Calculated properties

| compound | space group | case | theory | remark | result |
|---|---|---|---|---|---|
| FeGa3 | P4_2/mnm | Ga-site Pt (PtGa) (3-fold site), 8.33% Pt substitution | CAM-B3LYP | - | computed highest occupied to lowest unoccupied eigenvalue gap 0.000 eV; net magnetic moment of the simulation cell (spin only) 3 Bohr magnetons; highest spin moment of any atom 1.444 Bohr magnetons |
| SnSi9 | Cm | Ge substituting for Si (site 1 of 5), 1 in 27 | r2SCAN | - | unit-cell parameter a 6.805 angstrom; length of lattice vector b 19.66 angstrom; unit-cell edge length c 3.924 angstrom; average bond length at the dopant site (4 nearest neighbors) 2.410 angstrom; relative change in mean atomic volume 0.370 % |
| K4Bi3SbS4Se4 | Cm | - | GW (G0W0 from PBEsol) | - | computed bandgap 1.62 eV |
| ordered Ba0.5Ca0.5TiO3 | P4mm | - | vdW-DF-cx | doubtful | hole effective mass (harmonic mean over directions) 1.345 m_e |
| TaNb2MoAs4 | P1 | - | LDA | doubtful: it includes the strain energy of another functional's geometry | E_f -0.59 eV atom⁻¹ |
| MgLuAlO4 | R3m | - | SevenNet-l3i5 (machine-learned potential) | - | V/N 11.7 Å3/atom |
| ordered IrGa0.2Al0.8 | P4/mmm | neutral Ir-on-Al antisite defect (IrAl) (site 2 of 2), 40-atom cell, chemical potentials of the pure elements | MACE-MPA-0 (machine-learned potential) | - | formation energy E_f 3.52 eV |
| ordered W0.5Mo0.5Se1.5Te0.5 | Pmm2 | neutral native Se interstitial (Se_i), 24-atom cell, chemical potentials of the pure elements | LDA | doubtful: it includes the strain energy of another functional's geometry | formation energy E_f 2.05 eV |